Pd₁₃Te₃ (Fd-3m, No. 227); HSE06 hybrid DFT; N(E) within ~0.4 eV of EF 0.407 states/eV per atom
In₂S₃ (Pbam, No. 55); r²SCAN+D3(BJ); directionally averaged hole effective mass (harmonic mean) 0.807 m_0
RaCa₂As₂ (P-3m1, No. 164); PET-MAD-S 1.6+D3(BJ) (machine-learned potential); formation energy per atom -1.37 eV/atom
FeCr₂Te₄ (C2/m, No. 12), Bi replacing Te (5-fold site), substitution level 1/16; mBEEF; N(E) within ~0.4 eV of EF 0.419 states/eV per atom; spin polarization P close to the Fermi level 9.96 %; total spin moment ms of the cell 32.66 Bohr magnetons; maximum local spin moment 3.288 Bohr magnetons
KRbLiHgF6 (F-43m); SevenNet-0 (machine-learned potential); volume 15.8 Å³/atom
Sc₅Pt₄Zn (P4/mmm, No. 123), (101) surface plane, 13.0-Å-thick slab; r2SCAN meta-GGA; N(E) within ~0.2 eV of EF 0.584 states/eV per atom
Sc₂IrAl (P4/mmm, No. 123), (110) surface plane, 9.3-Å-thick slab; DFT (PBEsol); N(E) within ~0.2 eV of EF 0.628 states/eV per atom
BaSrIrBiO₆ (P1, No. 1); r2SCAN meta-GGA; VRH Poisson's ratio 0.389; speed of sound (longitudinal, polycrystalline) 4.686 km/s; transverse wave speed cT in a polycrystalline solid 1.996 km/s; θD^el 273.4 K